Calculated properties

| Formula | Symmetry | Case | Method | Remark | Surface energy [J/m2] |
|---|---|---|---|---|---|
| Cu₄Ga₃AlTe₈(101) | P4̄ | - | r²SCAN+rVV10 | - | 0.66 |
| In₂WO₄(010) | P2₁2₁2₁ | - | r²SCAN+rVV10 | perhaps lowered by a distortion | 0.38 |
| Ca₄LaAsSe₄(110) | I4/m | - | r²SCAN+rVV10 | - | 0.74 |
| Ti4CoBe3 | R-3m | (10-11) surface | r2SCAN | - | 2.59 |
| Ti₂GeN₄(100) | Fd3̄m | - | r2SCAN | - | 1.72 |
| YGaSn₂(001) | Cmcm | - | r2SCAN | - | 0.76 |
| Be₄TeSe₃(112̄1) | P3m1 | - | r²SCAN+rVV10 | may be polar | 0.60 |
| LuHf₂B₆(011̄2) | R3̄m | - | r2SCAN | - | 3.08 |